Simulation summary

## Ge₄SSeTe₂ (Cm), (010) slab, 10.0 Å thick film
HSE06@PBE results
electron affinity: 3.92 eV

## antifluorite lithia, (111) slab, 5.3 Å thick film
PBEsol results
electron affinity: 1.08 eV

## Hg₃SeTe₂ (I4̄m2), (100) slab, 9.0 Å thick film
r2SCAN results
electron affinity: 4.42 eV

## In2AlP3 (Imm2), (010) surface, 12.2 Å film
RPBE results
electron affinity: 3.84 eV

## GeSi₃ (R3m), (112̄0) slab, d_slab = 9.7 Å, hydrogen termination
PW91 results
electron affinity: 3.64 eV

## AgTlTe (Pnma), (010) slab, 4.8 Å thick film
HSE06@PBE results
electron affinity: 3.15 eV

## SiGeC2 (P-4m2), (100) surface, 4.7 Å film, hydrogen-capped
LDA results
electron affinity: 2.43 eV

## BN (boron nitride) (P6̄m2), 2D slab, 2L
HSE06 results
remark: doubtful
electron affinity: 0.86 eV
measured: BN (cubic, F-43m): electron affinity -0.3 eV